First-principles data

## Co₂SrAs₂ (101) (I4/mmm), 11.1 Å slab
r2SCAN results
remark: doubtful: it includes the strain energy of another functional's geometry
surface energy γ: 1.03 J m⁻²

## CrSi (001) (P2₁3), 11.4 Å slab
MACE-MPA-0 (machine-learned potential) results
surface energy γ: 2.08 J m⁻²

## Al₂InP₂As (010) (Imm2), 12.0 Å slab
MACE-MPA-0+D3(BJ) (machine-learned potential) results
surface energy γ: 1.05 J m⁻²

## InTl (101̄0) (R3̄m), 7.0 Å slab
PBE results
surface energy γ: 0.26 J m⁻²

## 1T-PtTe₂ (101̄0), 10.5 Å slab
PBE results
surface energy γ: 0.50 J m⁻²

## Ni₂Fe₃ (010) (Fmmm), 5.6 Å slab
PBEsol results
surface energy γ: 2.67 J m⁻²

## Ta₂CSe (112̄0) (P6̄m2), 7.9 Å slab
SevenNet-0 (machine-learned potential) results
surface energy γ: 1.28 J m⁻²

## WNb (Cmmm), (010) surface, 18.2 Å film
LDA results
remark: doubtful: it includes the strain energy of another functional's geometry
surface energy γ: 3.01 J m⁻²

## MoW₂ (001) (I4/mmm), 4.7 Å slab
optB88-vdW results
surface energy γ: 4.26 J m⁻²

## rutile GeO2 (P42/mnm), (100) surface, 11.1 Å film
r2SCAN results
surface energy γ: 1.19 J m⁻²

## Ga₃AsSb₂ (100) (I4̄m2), 8.4 Å slab
PBE+D3(BJ) results
remark: doubtful: it includes the strain energy of another functional's geometry
surface energy γ: 0.67 J m⁻²

## NiSi2 (Fm-3m), (111) surface, 6.2 Å film
PBE results
surface energy γ: 1.07 J m⁻²

## HfTiCrN₃ (110) (I4mm), 6.5 Å slab
PET-OMat-S (machine-learned potential) results
surface energy γ: 1.04 J m⁻²

## TiGe₂O₆ (001) (C2/c), 7.9 Å slab
PBEsol results
surface energy γ: 1.57 J m⁻²

## BiIn (100) (P4/nmm), 14.7 Å slab
PET-OMAD-S (machine-learned potential) results
surface energy γ: 0.45 J m⁻²

## HfSiO₄ (101̄0) (P6₃mc), 5.1 Å slab
TPSS results
remark: doubtful: it includes the strain energy of another functional's geometry
surface energy γ: 0.43 J m⁻²

## InAl3N4 (Cm), (010) surface, 4.8 Å film
PET-OMAD-S (machine-learned potential) results
surface energy γ: 1.99 J m⁻²

## In₄Te₃ (101̄1) (R3̄m), 11.1 Å slab
LDA results
remark: doubtful: it includes the strain energy of another functional's geometry
surface energy γ: 0.46 J m⁻²

## Al₂CuCo (010) (Cmmm), 14.0 Å slab
PBE results
remark: doubtful: it includes the strain energy of another functional's geometry
surface energy γ: 1.85 J m⁻²

## Sn₈AuPd (010) (C222), 17.3 Å slab
PBEsol results
surface energy γ: 0.48 J m⁻²

## chalcopyrite AgGaS2 (I-42d), (110) surface, 4.1 Å film
r2SCAN+D4 results
surface energy γ: 0.51 J m⁻²

## TiMoNi4 (C2/m), (110) surface, 10.1 Å film
r2SCAN results
remark: doubtful: it includes the strain energy of another functional's geometry
surface energy γ: 2.79 J m⁻²

## ZrSe₂ (100) (P2₁/c), 19.2 Å slab
LDA results
remark: doubtful: it includes the strain energy of another functional's geometry
surface energy γ: 0.62 J m⁻²

## WC-type NbN (112̄0), 8.8 Å slab
PBE results
remark: doubtful: it includes the strain energy of another functional's geometry
surface energy γ: 2.89 J m⁻²